{"compound": "gas-phase dissociative electron attachment e⁻ + Nb(NtBu)Br2 → NbBr2⁻ + NtBu", "method": "r2SCAN-D4//ωB97X-D3(BJ)", "remark": "not checked against measurements; a ground state's spin is unsure", "thermochemical threshold E_th(0 K) [eV]": 3.66}
{"compound": "gas-phase dissociative electron attachment e⁻ + Se(iPr)Cl → SeCl⁻ + iPr", "method": "r2SCAN-D4//ωB97X-D3(BJ)", "remark": "not checked against measurements", "thermochemical threshold E_th(0 K) [eV]": -0.01}
{"compound": "the gas-phase ion-pair formation e⁻ + Hacac → CH3C(O)CHC(CH2)OH⁺ (rearranged) + H⁻ + e⁻", "system": "parent molecule: acetylacetone (enol)", "method": "PBE0-D3(BJ)//ωB97X-D3(BJ)", "remark": "not checked against measurements", "thermochemical threshold E_th(0 K) [eV]": 11.60}
{"compound": "gas-phase dissociative electron attachment e⁻ + AsMe2(SMe) → AsMe2⁻ + SMe", "method": "CCSD(T)//ωB97X-D3(BJ)", "remark": "not checked against measurements", "thermochemical threshold E_th(0 K) [eV]": 1.91}
{"compound": "the gas-phase ion-pair formation e⁻ + SiOFBr → SiOBr⁺ + F⁻ + e⁻", "method": "ωB97M-V//ωB97X-D3(BJ)", "remark": "not checked against measurements", "thermochemical threshold E_th(0 K) [eV]": 11.76}
{"compound": "electron-attachment-induced fragmentation of vapor-phase POBr2 into PBr2⁻ and neutral O", "method": "PBE0-D3(BJ)//ωB97X-D3(BJ)", "remark": "not checked against measurements", "thermochemical threshold E_th(0 K) [eV]": 3.09}
{"compound": "the gas-phase ion-pair formation e⁻ + n-C4H10 → nBu⁺ (rearranged) + H⁻ + e⁻", "system": "parent molecule: butane", "method": "r2SCAN-D4//ωB97X-D3(BJ)", "remark": "not checked against measurements", "thermochemical threshold E_th(0 K) [eV]": 10.48}
{"compound": "the gas-phase dissociative ionization e⁻ + SnCl2(OtBu) → SnCl(OtBu) + Cl⁺ + 2 e⁻", "method": "B2GP-PLYP-D3(BJ)//ωB97X-D3(BJ)", "remark": "not checked against measurements", "thermochemical threshold E_th(0 K) [eV]": 14.63}
{"compound": "gas-phase ion-pair formation e⁻ + GeHMe → GeH⁺ + CH3⁻ + e⁻", "method": "r2SCAN-D4//ωB97X-D3(BJ)", "remark": "not checked against measurements", "thermochemical threshold E_th(0 K) [eV]": 10.63}
{"compound": "dissociative electron ionisation of an isolated TiF(NH2) molecule into TiF⁺, neutral NH2 and 2 outgoing electrons", "method": "CCSD(T)//ωB97X-D3(BJ)", "remark": "not checked against measurements", "thermochemical threshold E_th(0 K) [eV]": 11.12}
{"compound": "gas-phase dissociative electron attachment e⁻ + SeH(tBu) → SeH⁻ + tBu", "method": "ωB97M-V//ωB97X-D3(BJ)", "remark": "not checked against measurements", "thermochemical threshold E_th(0 K) [eV]": 0.41}
{"compound": "gas-phase dissociative electron attachment e⁻ + MoCp2F2 → MoCp2F⁻ + F", "method": "B2GP-PLYP-D3(BJ)//ωB97X-D3(BJ)", "remark": "not checked against measurements", "thermochemical threshold E_th(0 K) [eV]": 3.07}
{"compound": "H atom elimination upon electron attachment to isolated InH(OH2) yielding In(OH2)⁻ as fragments held weakly together", "method": "B2GP-PLYP-D3(BJ)//ωB97X-D3(BJ)", "remark": "not checked against measurements", "thermochemical threshold E_th(0 K) [eV]": 2.06}
{"compound": "gas-phase ion-pair formation e⁻ + ZrCl2(OMe)2 → ZrCl(OMe)2⁺ + Cl⁻ + e⁻", "method": "B2GP-PLYP-D3(BJ)//ωB97X-D3(BJ)", "remark": "not checked against measurements", "thermochemical threshold E_th(0 K) [eV]": 8.04}
{"compound": "gas-phase dissociative electron attachment e⁻ + GaMe2(SH) → GaMe(SH) + CH3⁻", "method": "B2GP-PLYP-D3(BJ)//ωB97X-D3(BJ)", "remark": "not checked against measurements", "thermochemical threshold E_th(0 K) [eV]": 3.19}
{"compound": "capture of a free electron by vapor-phase HfCl(OH)3 with dissociation to HfCl(OH)2⁻ + OH", "method": "B2GP-PLYP-D3(BJ)//ωB97X-D3(BJ)", "remark": "not checked against measurements", "thermochemical threshold E_th(0 K) [eV]": 4.95}